With PBEsol + defect scattering theory, we obtain for interstitial Ti in NiSi2 in Fm-3m (remark: not checked against measurements; the real crystal may never be dilute in its defects) a specific residual resistivity (dilute limit) of 11.7 μΩ cm per at.%.

With rev-vdW-DF2, we obtain for loss of one H atom from adsorbed CH3NH2 to the surface, forming CH2NH2* and H*, on Al-terminated RuAl(100) (remark: this method missed its lab check) an energy of the activated complex relative to the reactant in the gas phase of 0.36 eV.

Calculations on the ligand transfer F* + SiHCl(CH3)2 → Cl* + SiHF(CH3)2, which hands Cl to a top Hf atom (originally bonded to 5 F and 3 O) on fluorinated monoclinic HfO2(-111) surface at a F coverage of 18.3 nm⁻² (A = 1.31 nm² per surface cell) with ωB97M-V//r²SCAN+rVV10 (remark: not checked against measurements; the ligand ends on another atom; the starting site has a lower form; the surface is metastable, as it has a lower form) yield an energy change of reaction, separated reactants to products after desorption of 0.03 eV.

Calculations on an O atom (bonded to 4 Zn; 2.43 Å from the defect) at interstitial H (charge +1; as a hydroxyl; nearest metals Zn at 2.3 Å, Zn at 2.4 Å, Ga at 2.5 Å, Zn at 2.5 Å and Zn at 2.6 Å) in amorphous Ga-Zn oxide (Ga:Zn = 1:2) with HSE06 on r²SCAN geometries (remark: such values missed their lab check; a learned potential made the glass) yield a nuclear quadrupole coupling constant C_Q of ¹⁷O of 2.66 MHz.

With ωB97M-V//ωB97X-D3(BJ), we obtain for gaseous TeH(tBu) (name: (tert-butyl)hydridotellurium) (remark: not checked against measurements; spin-contaminated) a vertical detachment energy (VDE) of the anion as a loosely bound fragment complex of 2.15 eV.

With scalar-relativistic r²SCAN, we obtain for an isolated pair of neutral Ga and Tc atoms (lowest electronic state found, the interaction energy over the bare nuclei's repulsion) (remark: not checked against measurements) a V(r)/[Z₁Z₂e²/(4πε₀r)] at a separation of 0.3 Å of 0.132, a V(r)/[Z₁Z₂e²/(4πε₀r)] at a separation of 0.35 Å of 0.103, a V(r)/[Z₁Z₂e²/(4πε₀r)] at a separation of 0.4 Å of 0.0818, a V(r)/[Z₁Z₂e²/(4πε₀r)] at a separation of 0.45 Å of 0.0660, a V(r)/[Z₁Z₂e²/(4πε₀r)] at a separation of 0.5 Å of 0.0539 and a V(r)/[Z₁Z₂e²/(4πε₀r)] at a separation of 0.6 Å of 0.0339.

Calculations on an individual tungsten atom on otherwise adsorbate-free W2N(001) with a tetragonal β-Mo2N-type lattice with rev-vdW-DF2 (remark: the same calculation in r2SCAN+rVV10 missed its lab check on metal adatoms; the adatom is metastable, as it's lower once it enters or rearranges the surface; the surface is metastable, as it has a lower form) yield an atomic adsorption energy with respect to the isolated atom (negative means binding) of -6.369 eV.

Calculations on aqueous-phase scission of the silicon–oxygen bond in Si(OSiH3)(OH)F-OSiH3 (a molecular model for SiO2) by the OH⁻ ion (3 additional explicit H₂O, etchant at 1 mol L⁻¹, associative reaction path) with LC-ωPBE-D3(BJ)/SMD//B3LYP-D4 (remark: this method missed its lab check) yield an activation free energy at 25 °C (largest rise from the reactants or any earlier minimum) of 64.2 kJ/mol and a log10(k_Eyring/s⁻¹) per bond at 25 °C with 1 mol/L etchant of 1.5.

Calculations on the gas-phase reaction ZrCl3(OAc) → ZrCl3 + OAc with r²SCAN-D4//PBE0-D3(BJ) (remark: not checked against measurements) yield a bond dissociation energy at 298 K (as an enthalpy) of 485.9 kJ/mol.

Calculations on the reaction Si-H + NH3 → Si-NH2 + H2 of one molecule with one Si-H bond in hydrogenated amorphous silicon carbonitride (a-SiCN:H, 21 at.% H, Si46N32C26H28 cell) (Si–H 1.49 Å, one bond taken as typical, target Si bearing 1 H, 1 N and 2 C, outgoing H linked to 1 Si) with transition-state theory on r²SCAN+rVV10 (remark: not checked against measurements; the glass is a bond-switching model; other bonds change too; the highest of 2 saddles; a higher saddle may lie on the way; no tunnelling or back reaction) yield a log10 prefactor (s⁻¹, incl. ZPE term, 25 °C) of 14.1, a log10 prefactor (s⁻¹, incl. ZPE term, 400 °C) of 13.4 and a log10 prefactor (s⁻¹, incl. ZPE term, 900 °C) of 13.2.

With r²SCAN+rVV10, we obtain for SF4 adsorbed on α-quartz SiO2(0001) with 9.7 geminal silanols per nm² (coverage 0.70 per nm², intact) a smallest interatomic distance between non-bonded adsorbate S and surface O atoms of 2.98 Å and a largest change in sulfur-fluorine bond length on adsorption of 0.038 Å.

With transition-state theory on optB88-vdW//r²SCAN+rVV10, we obtain for the reaction [C6H4S]H* + RuO4 → [C6H4S]ORuO2(OH)* at a full inhibitor layer of benzenethiol (bound by PhSH → C6H5S* + ½ H2; 5.4 per nm²) on Cu (111), bare (1.48 nm² periodic slab, gas held at 10 Pa) (remark: not checked against measurements; with estimated vibrations) a base-10 logarithm of the reverse rate coefficient in s⁻¹ at 250 °C of -1.7 and a log10 of the probability of reaction per gas-surface collision at 250 °C of -4.4.

With optB88-vdW//rev-vdW-DF2, we obtain for the reaction Ni(Me-amd)* + H* → Ni* + HMe-amd* on Ni-terminated δ-Ni2Si(100) (axes b < a < c) (HMe-amd: N,N'-dimethylacetamidine, Me-amd: N,N'-dimethylacetamidinate) (remark: the same calculation in rev-vdW-DF2 missed its lab check; the saddle is only one stage's, and another may be higher; DFT didn't follow the whole path) an activation energy relative to the separately adsorbed reactants of 0.74 eV.

Calculations on a parallel bilayer of H-MoTe2 sliding from AbA BcB to AbA CaC stacking (at +2% biaxial strain, sites lettered from the bottom, anions in capitals) with optB86b-vdW (remark: the same calculation in r2SCAN+rVV10 missed its lab check; sensitive to the choice of valence shells) yield a shear domain-wall width w from the Frenkel-Kontorova (FK) model of 2.98 nm.

Calculations on the aqueous equilibrium [NbO(O2)2(H2O)2]⁻ ⇌ [NbO(O2)2(OH)]²⁻ + H2O + H⁺ (ligand, in any protonation state: peroxide) with LC-ωPBE-D3(BJ)/SMD//B3LYP-D4 with no outer waters and a literature proton hydration energy (remark: the same calculation in ωB97M-V/SMD missed its lab check; the method's mean absolute error on like measurements is 4.1 log units) yield a pKa (25 °C) of 5.8.

With HSE06-D3(BJ)//r²SCAN+rVV10, we obtain for the ligand transfer F* + Hhfac → hfac* + HF, which hands hfac to a top Hf atom (originally bonded to 6 F) on (100) surface of HfF4 (A = 1.52 nm² per surface cell) (remark: not checked against measurements) an energy of adsorption before the reaction step (negative if bound) of -1.25 eV, an energy change of reaction, separated reactants to products after desorption of -0.62 eV, a reaction energy to the adsorbed products, referenced to the separated reactants, excluding desorption of -0.99 eV and a desorption energy of the volatile product of 0.37 eV.